Computed values

Within rev-vdW-DF2, N substituting for C (next to 3 Si and 1 Ta) in TaTi2SiC4 [P3m1] (1 in 16) is found to have a density of states within about 0.4 eV of the Fermi level of 0.250 states/eV per atom. An As dopant on a Ge site (AsGe) (site 2 of 3) in tetragonal calcium zirconium platinum germanide (Ca2ZrPt3Ge4) [P-4m2] (dopant: As, 12.5%) was studied in TPSS, where its density of states within about 0.4 eV of the Fermi level equals 0.436 states/eV per atom. Within HSE06, monoclinic Ga3Al2PAs4 (010) [Cm] (slab thickness = 4.0 Å) is found to have an ionization potential of 5.95 eV. Cd substituting for Zn in SrNiCuZn [R3m] (1 in 8) was studied in PBEsol, where its density of states within about 0.4 eV of the Fermi level equals 0.505 states/eV per atom. A Br dopant on a Se site (BrSe) (next to 3 Cr and 1 In) in tetragonal indium chromium cobalt selenide (InCr4CoSe8) [I-4m2] (1/16 substitution) was studied in PBEsol, where its lattice constant a equals 7.399 Å, its lattice constant c equals 10.47 Å, its mean distance from the doped site to its 4 nearest neighbours equals 2.704 Å and its change in volume per atom equals 0.796 %. Within PBEsol, rhombohedral Co-Ni-Sn compound CoNiSn4 (11-20) [R-3m] (slab thickness = 6.5 Å) (remark: doubtful) is found to have a density of states within about 0.2 eV of the Fermi level of 0.721 states/eV per atom. Within PBE0, Cs3Rb2CuBiSb [R3m] (remark: doubtful: it includes the strain energy of another functional's geometry) is found to have an energy of mixing from Cs3Rb2CuSb2 and Cs3Rb2CuBi2 in the R-3m structure of 0.510 meV/atom. Within PBEsol, a neutral N interstitial (N_i) in tetragonal uranium cobalt arsenide (UCoAs2) [P4/nmm] (supercell size: 32 atoms) is found to have a spin polarisation near the Fermi level of 41.52 % and a largest spin moment on one atom of 1.300 μB.